DFT results

α-quartz silicon(IV) oxide (P3_221), iron interstitial defect, charge +1, spin 3/2, about C2 symmetry, nucleus: O with 2 Si at 1.61 to 1.63 Å, 2.95 Å from the atom with the most spin, mean of 2 alike by PBEsol on HSE06 geometries => isotropic ¹⁷O hyperfine coupling a 1.45 MHz, axial ¹⁷O hyperfine coupling b (A∥ = a + 2b) -0.46 MHz, quadrupole coupling eQVzz/h of ¹⁷O -5.13 MHz, net spin on the atom (in its Voronoi cell) 0.001 electrons
the gas-phase dissociation SbHMe → SbH + CH3 by PBE0-D3(BJ)//ωB97X-D3(BJ) (remark: not checked against measurements) => bond dissociation energy at 0 K 2.21 eV
clean Cu(100) slab, etch step XeF2(g) → F (on 2 Cu) + XeF (on 2 Cu) (XeF2 breaking its Xe-F bond), in-plane supercell area: 1.01 nm2 by r2SCAN+rVV10 => zero-point correction to the reaction energy (from the separated reactants to the product) -0.01 eV
reaction of the silicon oxynitride model cluster Si(OSiH3)3-NHSiH3 with aqueous F⁻ to break the Si–N bond, with 3 extra explicit water molecules and 1 M etchant, via an associative route by PBE0-D3(BJ)/SMD//B3LYP-D4 (remark: this method missed its lab check) => Gibbs energy of the reactant complex relative to the separated reactants (25 °C) 28.2 kJ/mol, Gibbs energy of the first transition state relative to the separated reactants (Si-O forms and H transfer, 25 °C) 79.4 kJ/mol, Gibbs energy of the first intermediate relative to the separated reactants (adduct, 25 °C) 63.1 kJ/mol, Gibbs energy of the second transition state relative to the separated reactants (2 H transfers, 25 °C) 76.8 kJ/mol, Gibbs energy of the second intermediate relative to the separated reactants (adduct, 25 °C) 36.1 kJ/mol, Gibbs energy of the third transition state relative to the separated reactants (Si-F forms, 25 °C) 75.9 kJ/mol
clean α-Al2O3(0001) surface, ordered monolayer of the phosphonic acid C10H6F17O3P (R-PO(OH)2 → RPO3H* + H*, R = 1H,1H,2H,2H-perfluorodecyl, H* on a surface anion) by BEEF-vdW on rev-vdW-DF2 geometries (remark: this kind of calculation missed its lab check; at one density or more, protons moved, so the layer isn't quite the equation's product; at one density or more, includes a rearrangement of the surface) => packing density with the lowest energy per molecule (out of 2.04, 2.56 and 3.41) 2.04 molecules/nm²
SiC (F-43m), recoiling C atom, bonded to 4 Si, 184-atom cell at 0 K, kicked along [-0.08 -1 -0.75], 33° from pointing at a bonded neighbour, on a line that passes 0.5 Å from the C atom 3.0 Å ahead, one trajectory after a recoil of 29.7 eV by r2SCAN meta-GGA (remark: not checked against measurements) => potential energy over the perfect crystal's (at the trajectory's highest frame) 23.96 eV
clean Mo(100) surface after uptake of 10.1 F atoms/nm², reaction 1/2 F2(g) → F(surface), in-plane supercell area: 0.79 nm2 by r2SCAN+rVV10 (remark: this method missed its lab check; r2SCAN+rVV10's magnetism here may be an artefact) => mean reaction energy (from zero up to this coverage) -4.55 eV, mean reaction energy (from 7.6 per nm² up to this coverage) -4.40 eV
a-Al2O3/a-InGaZnO4 interface with a nearby oxygen vacancy, d = 1.2 Å from interface 1 into a-Al2O3, first shell 2 Al / 1 Ga by HISS (remark: one site in one model; includes a wider rearrangement of the stack; not converged with the cell's size; a lower structure may be missing; the same calculation in HSE06 missed its lab check) => effective correlation energy U (charge +1) -1.84 eV
unsupported (110) nanosheet comprising 8 cationic layers of orthorhombic Pca21-ZrO2, biaxially strained by -1.5%, bare surfaces, polar axis [001] by one-shot HSE06 on r2SCAN+rVV10 orbitals and geometries (remark: not checked against measurements; the k-mesh can miss a band edge) => ionisation energy (mean of both faces) 6.42 eV, electron affinity (mean of both faces) 1.33 eV, computed band gap (counting any surface states) 5.1 eV
W(110) (clean surface), bis(ethylcyclopentadienyl)ruthenium adsorbed on a full inhibitor layer of trimethoxy(propyl)silane (bound by Si(nPr)(OMe)3 → SiC5H13O2* + CH2O* + ½ H2; 2.0 per nm²), in-plane cell area 1.48 nm², pressure of the gas 10 Pa by transition-state theory on rev-vdW-DF2//r2SCAN+rVV10 (remark: not checked against measurements; with estimated vibrations) => log10 of the equilibrium fractional coverage by the intact molecule, ignoring reactions (250 °C) -6.3
tetragonal P42/nmc HfO2 with Ta substituting 6.25% of the cation sites and N substituting 3.12% of the anion sites, no applied stress, one SQS realization with cell contents Hf30Ta2O62N2 by r2SCAN+rVV10 (remark: the tetragonal cell is distorted, and is tetragonal only on average) => volume per cation site 33.30 Å³
hexagonal vanadium disilicide (P6_222), (20-21) slab, outer planes as cut: VSi2/VSi2/Si/VSi at depths of 0.0/0.6/1.2/1.3 Å by r2SCAN+rVV10//rev-vdW-DF2 (remark: not checked against measurements) => surface energy 2.7 J/m2
amorphous In-Zn oxide (In:Zn = 2:1), In atom (bonded to 5 O at 2.08 to 2.27 Å), defect-free, quenched sample 2 by LAK on r2SCAN geometries (remark: such values missed their lab check, which had only other elements; a learned potential made the glass) => quadrupole coupling C_Q of ¹¹⁵In 279 MHz
Si(100)-(2×1) with the dangling bond of every dimer atom saturated by one H, N atom (in N2, which has no bond to the surface; bonded to N; one of 2 alike) of reacted N2O (split into N2 (with no bond to the surface) and O (on Si)), adsorbed at a surface density of 0.85 × 10¹⁴ per cm² by r2SCAN+rVV10 (remark: other products may be lower) => bond length N-N 1.09 Å, height above the adsorbate-free surface's top heavy atom 3.5 Å
Y-doped wurtzite GaN with Y on 16.7% of cation sites, (0001) film, εxx = εyy = +2%, single SQS cell (Ga40Y8N48) by r2SCAN meta-GGA (remark: the same calculation in HSE06 missed its lab check) => computed band gap (counting any defect levels) 2.0 eV
antipolar orthorhombic (Pbca) ZrO2 doped with 6.25 cat.% Ti, epitaxially strained to the (001) plane of the polar phase at +1% biaxial strain, in its own lowest-energy orientation, single Zr30Ti2O64 SQS by r2SCAN+rVV10 (remark: not checked against measurements) => shortest edge of the pseudocubic cell 4.970 Å, middle edge of the pseudocubic cell 5.091 Å, longest edge of the pseudocubic cell 5.317 Å
Σ3 [1-10] (441)/(225) asymmetric tilt boundary in fcc rhodium by PBEsol + Landauer transport (remark: the same calculation in r2SCAN missed its lab check) => specific resistance 0.214 fΩ m², mean electron reflection probability (incident from the (441) grain) 32.5 %, mean electron reflection probability (incident from the (225) grain) 33.8 %, Landauer conductance per area 1.545 ×10¹⁵ S/m²
polar orthorhombic HfO2 (space group Pca2₁), 0% biaxial strain relative to the polar phase's (001) plane, lowest-energy orientation for this phase by HSE06 on r2SCAN+rVV10 geometries (remark: not checked against measurements) => highest filled level relative to the polar Pca21 film's (aligned at the anions) 0.00 eV, lowest empty level relative to the polar Pca21 film's (aligned at the anions) 0.00 eV
Ru(EtCp)2 adsorbed on bare bixbyite Y2O3(111), 0.52 intact molecules per nm² by r2SCAN+rVV10 => deformation energy of the surface 0.08 eV, deformation energy of the adsorbate 0.09 eV, interaction energy of the deformed adsorbate and surface -1.58 eV, nonlocal dispersion term of the adsorption energy -0.61 eV
amorphous Ga-Zn oxide (Ga:Zn = 1:2), Zn atom (neighbours O at 1.93, 1.94, 1.96 and 1.97 Å; nearest metal Zn at 2.78 Å; 4.0 Å from the defect) at an O vacancy (charge +1; the missing O was bonded to 1 Ga and 3 Zn; nearest metals Zn at 2.0 Å, Zn at 2.1 Å, Zn at 2.3 Å, Zn at 3.0 Å and Ga at 3.0 Å) by LAK on r2SCAN geometries (remark: not checked against measurements; a learned potential made the glass; the isotropic part lacks core polarization; this form is never the stable one in HSE06) => isotropic ⁶⁷Zn hyperfine coupling -9.6 MHz, principal ⁶⁷Zn hyperfine value (smallest in size) -9.2 MHz, principal ⁶⁷Zn hyperfine value (middle in size) -9.6 MHz, principal ⁶⁷Zn hyperfine value (largest in size) -10.1 MHz
rhombohedral IGZO (R3m), substitutional aluminum impurity at the gallium site, ordered cell, neutral defect density 1e20 cm⁻³ by r2SCAN + T-matrix and Boltzmann transport (remark: this method missed its lab check; the real, disordered material conducts heat much less well) => mean phonon-defect scattering rate from the force-constant change alone (0.5 THz) 0.00072 ns⁻¹, mean phonon-defect scattering rate from the force-constant change alone (1 THz) 0.011 ns⁻¹, mean phonon-defect scattering rate from the force-constant change alone (1.5 THz) 0.056 ns⁻¹, mean phonon-defect scattering rate from the force-constant change alone (2 THz) 0.23 ns⁻¹, mean phonon-defect scattering rate from the force-constant change alone (3 THz) 5.0 ns⁻¹, mean phonon-defect scattering rate from the force-constant change alone (4 THz) 1.4 ns⁻¹
Ru(0001) with a quarter monolayer of atomic oxygen adsorbed at hcp hollows in a (2×2) arrangement, W atom (bonded to 6 F, and to O of the surface) of intact adsorbed WF6, adsorbed at a surface density of 0.99 × 10¹⁴ per cm² by RPBE ΔSCF on r2SCAN+rVV10 geometries (remark: its lab check passed, but had no case like this; partly dissociated, with a bond stretched by over 18%; its calibration, in a metal, may not carry over; a bond of the surface opens; less sure for a transition metal in a compound) => core-level W 4f7/2 binding energy (from the Fermi level, calibrated to one measured line) 34.58 eV
single Cl atom adsorbed on graphene by DFT (PBEsol) (remark: the same calculation in r2SCAN+rVV10 missed its lab check on barriers) => hopping diffusion barrier in the easiest direction 0.013 eV
GaN (P63mc) with O on 2.78% of the N sites (1.2×10²¹ cm⁻³), periodic array of neutral dopants, at the undoped r2SCAN lattice, no spin-orbit coupling by LAK on r2SCAN geometries (remark: not checked against measurements) => dopant scattering potential for electrons (rms matrix element times cell volume, between states 0.61 Å⁻¹ apart and 1.21 eV from the band edge) 130 eV Å³
zinc blende GaN co-doped with 25% Ca and 25% Si on the cation sites, no applied stress, one SQS realization with cell contents Ga24Ca12Si12N48 by r2SCAN meta-GGA (remark: not checked against measurements) => lattice constant a 4.598 Å
pair of neutral Cu and Tc atoms in vacuum, lowest-energy spin-unrestricted solution found by scalar-relativistic PBE0 (remark: unlike r2SCAN's) => net number of unpaired spins (2.2 Å apart) 4
SnO2 (P42/mnm) with Mo on 3.12% of the Sn sites (8.6×10²⁰ cm⁻³), periodic array of neutral dopants, at the undoped r2SCAN lattice, no spin-orbit coupling by TASK on r2SCAN geometries (remark: not checked against measurements) => mean energy of the second-lowest minority-spin Mo d level in the conduction band (above the valence band edge) 5.09 eV, bottom of the second-lowest minority-spin Mo d level in the conduction band (above the valence band edge) 5.01 eV, top of the second-lowest minority-spin Mo d level in the conduction band (above the valence band edge) 5.31 eV, filling of the second-lowest minority-spin Mo d level in the conduction band 0.0 %, share on Mo of the second-lowest minority-spin Mo d level in the conduction band 65 %
an O vacancy near the interface of orthorhombic Hf0.5Zr0.5O2(100) on amorphous SiO2, 5.0 Å into the amorphous SiO2 from interface 1, total charge 0, reaction: Si-Si + H2O → Si-OH + H-Si by HISS + transition-state theory with a kT/h prefactor (remark: one path at one site in one model; may include a change elsewhere in the stack; the products have a lower arrangement; not checked against measurements) => log10 of the zero-point-corrected reverse rate per second (at 125 °C) -20.9, log10 of the zero-point-corrected reverse rate per second (at 400 °C) -6.9
amorphous Ga-Zn oxide (Ga:Zn = 5:1), O atom (bonded to 2 Ga and 1 Zn; 3.07 Å from the defect) at an O vacancy (charge 0; the missing O was bonded to 3 Ga; nearest metals Ga at 1.5 Å, Ga at 1.9 Å, Ga at 2.5 Å, Ga at 3.1 Å and Ga at 3.5 Å) by r2SCAN meta-GGA (remark: not checked against measurements; a learned potential made the glass; with the core hole its sign may differ) => initial-state O 1s binding-energy shift (relative to its element's mean in the defect-free film) -0.06 eV, initial-state O 1s binding-energy shift (relative to the same atom without the defect) 0.14 eV
Si(001)/SiO2/Al2O3 stack, Al atom (bonded to 4 O at 1.69 to 1.81 Å; 1.0 Å into the amorphous SiO2 from the SiO2/Al2O3 interface nearest the channel's lower face) in a stack by HSE06 hybrid DFT (remark: one small model of the interface) => intrinsic-atomic-orbital (IAO) charge of Al (ground state) 1.38 e
amorphous In-Ga-Zn oxide (In:Ga:Zn = 5:1:3), O atom (neighbours Zn at 1.97 Å (which has 4 O), In at 2.13 Å (5 O), In at 2.22 Å (4 O), In at 2.35 Å (6 O); 2.66 Å from the defect) at an O vacancy (charge 0; the missing O was bonded to 3 In and 1 Ga; nearest metals In at 2.0 Å, In at 2.1 Å, In at 2.3 Å, Ga at 2.6 Å and In at 3.5 Å), 1 eV broadening, energy scale calibrated to ZnO's measured peak by LAK with a full core hole on r2SCAN geometries (remark: such values missed their lab check; a learned potential made the glass; it may ionize in a larger cell) => onset of the O K-edge absorption (where the cross-section reaches 0.25 Mb) 530.99 eV, centroid of the O K-edge absorption (over 528 to 548 eV) 538.14 eV, peak energy of the O K-edge absorption (1st of 2 peaks) 533.7 eV, peak energy of the O K-edge absorption (2nd of 2 peaks) 535.4 eV
gaseous ClOF, name: fluorooxochlorine by PBE0-D3(BJ)//ωB97X-D3(BJ) (remark: not checked against measurements) => vertical ionization energy 10.74 eV, adiabatic ionization energy 10.57 eV, vertical electron affinity 0.55 eV, adiabatic electron affinity 3.01 eV, anion vertical detachment energy 4.11 eV